Computed values

formula  symmetry  method  result
Sr11Sb10  I4/mmm  r²SCAN+rVV10  average QTAIM atomic volume of Sr 21.4 Å³; average QTAIM atomic volume of Sb 47.8 Å³
Ti4C2BiSb  P-6m2  DFT-r2SCAN  CIELAB lightness 76; CIE a* 4; b* coordinate in CIELAB colour space 10; C*<sub>ab</sub> 11